{"formula": "tetragonal CaCuSn", "sg": "P4/nmm", "case": "Ni(Cu) defect, on 1 of 8 sublattice sites", "xc": "hybrid DFT (HSE06)", "substitution energy E_sub [eV]": 0.00}
{"formula": "cubic Co2Al3Si", "sg": "Fd-3m", "case": "Fe(Co) defect, on 1 of 8 sublattice sites", "xc": "DFT-PBEsol", "substitution energy E_sub [eV]": 0.13}
{"formula": "Ir3Ni4", "sg": "I4/mmm", "case": "Pt substituting for Ir (next to 8 Ir and 4 Ni), 1 in 15", "xc": "DFT-PBEsol", "substitution energy E_sub [eV]": 0.09}
{"formula": "benitoite-type BaSi4O9", "case": "Ga(Si) defect (6-fold site), on 1 of 8 sublattice sites", "xc": "vdW-DF-cx", "substitution energy E_sub [eV]": 4.75}
{"formula": "orthorhombic La2IrAu3Ga4", "sg": "C222", "case": "Ag(Au) defect (5-fold site), on 1 of 9 sublattice sites", "xc": "DFT-PBEsol", "substitution energy E_sub [eV]": 0.89}
{"formula": "tetragonal BaV2P2", "sg": "I4/mmm", "case": "S(P) defect, on 1 of 10 sublattice sites", "xc": "PET-OMAD-S (machine-learned potential)", "substitution energy E_sub [eV]": -0.88}
{"formula": "monoclinic La4RuZn2", "sg": "C2/m", "case": "Ni(Ru) defect, on 1 of 4 sublattice sites", "xc": "hybrid DFT (HSE06)", "remark": "doubtful: it includes the strain energy of another functional's geometry", "substitution energy E_sub [eV]": 0.67}
{"formula": "orthorhombic Sr2AgGa3", "sg": "Fmmm", "case": "Zn(Ga) defect (site 1 of 2), on 1 of 18 sublattice sites", "xc": "SevenNet-l3i5 (machine-learned potential)", "substitution energy E_sub [eV]": 0.35}
{"formula": "NiAs-type aluminum arsenide", "sg": "P6_3/mmc", "case": "Na(Al) defect, on 1 of 18 sublattice sites", "xc": "r2SCAN+D3(BJ)-ATM", "substitution energy E_sub [eV]": 0.95}
{"formula": "hexagonal Sr3MnN3", "sg": "P6_3/m", "case": "B(N) defect, on 1 of 12 sublattice sites", "xc": "WC", "remark": "doubtful: it includes the strain energy of another functional's geometry", "substitution energy E_sub [eV]": 3.37}
{"formula": "A15 Ti3Ir", "case": "Hf(Ti) defect, on 1 of 24 sublattice sites", "xc": "PET-OMat-S (machine-learned potential)", "substitution energy E_sub [eV]": 0.28}
{"formula": "high-pressure clinoenstatite (MgSiO3)", "sg": "C2/c", "case": "Pb substituting for Si, 1 in 8", "xc": "DFT-PBEsol", "substitution energy E_sub [eV]": 7.30}
{"formula": "orthorhombic cuprous chromite (CuCrO2)", "sg": "Cmcm", "case": "Pb(Cu) defect, on 1 of 8 sublattice sites", "xc": "MS1", "remark": "doubtful: it includes the strain energy of another functional's geometry", "substitution energy E_sub [eV]": 1.50}
{"formula": "PtTe", "sg": "R-3m", "case": "Cr substituting for Pt, 1 in 14", "xc": "OFR2", "remark": "doubtful: it includes the strain energy of another functional's geometry", "substitution energy E_sub [eV]": 0.98}
{"formula": "cubic Rh3Pt", "sg": "Pm-3m", "case": "Ag(Rh) defect, on 1 of 24 sublattice sites", "xc": "MACE-MPA-0 (machine-learned potential)", "substitution energy E_sub [eV]": 0.80}
{"formula": "MgCN2", "sg": "R-3m", "case": "Te substituting for Mg, 1 in 8", "xc": "PET-MAD-S 1.6 (machine-learned potential)", "substitution energy E_sub [eV]": 7.36}